With PBEsol, we obtain for the (101) TiAu4 surface in I4/m (thickness t = 6.7 Å) a D(E) averaged from about 0.2 eV below to about 0.2 eV above EF of 0.703 states/eV per atom.